Simulation summary

Calculations on gaseous HfF3(OH) (name: trifluoro(hydroxo)hafnium) with ωB97M-V//ωB97X-D3(BJ) (remark: not checked against measurements) yield a vertical ionization energy of 12.95 eV, an adiabatic ionization energy of 12.00 eV, an adiabatic electron affinity of 0.00 eV and an anion vertical detachment energy of 1.78 eV.

With CCSD(T)//ωB97X-D3(BJ), we obtain for gaseous ZnHEt (name: ethylhydridozinc) (remark: not checked against measurements) a vertical ionization energy of 9.45 eV and an adiabatic ionization energy of 8.86 eV.

Calculations on gaseous SnH(SiH3) (name: hydrido(silyl)tin) with CCSD(T)//ωB97X-D3(BJ) (remark: not checked against measurements) yield a vertical ionization energy of 8.46 eV, an adiabatic ionization energy (the cation is rearranged) of 7.40 eV, a vertical electron affinity of 1.49 eV, an adiabatic electron affinity of 1.59 eV and an anion vertical detachment energy of 1.64 eV.

With B2GP-PLYP-D3(BJ)//ωB97X-D3(BJ), we obtain for gaseous AlH2(tBu) (name: (tert-butyl)dihydridoaluminium) a vertical ionization energy of 8.96 eV and an adiabatic ionization energy of 8.05 eV.

With ωB97M-V//ωB97X-D3(BJ), we obtain for gaseous CuCl(CNMe) (name: chloro(methyl isocyanide)copper) (remark: not checked against measurements; the double hybrid and the other functionals disagree) a vertical ionization energy of 9.08 eV.

With ωB97M-V//ωB97X-D3(BJ), we obtain for gaseous BMe2(OEt) (name: ethoxydimethylborane) (remark: not checked against measurements) a vertical ionization energy of 10.29 eV and an adiabatic ionization energy of 9.46 eV.

Calculations on gaseous GeHBr3 (name: tribromogermane) with r²SCAN-D4//ωB97X-D3(BJ) (remark: this method's mean absolute error is over its lab check's limit) yield a vertical ionization energy of 10.13 eV.

Calculations on gaseous BFCl (name: chlorofluoroboron) with ωB97M-V//ωB97X-D3(BJ) (remark: not checked against measurements) yield a vertical ionization energy of 9.33 eV, a vertical electron affinity of 0.82 eV, an adiabatic electron affinity of 1.47 eV and an anion vertical detachment energy of 2.39 eV.